Computed values

| Crystal | Symmetry | Case | Functional | Surface energy γ [J/m^2] |
|---|---|---|---|---|
| YNiIn₂ | Cmcm, #63 | (112)-oriented surface, no spin | r²SCAN | 1.13 |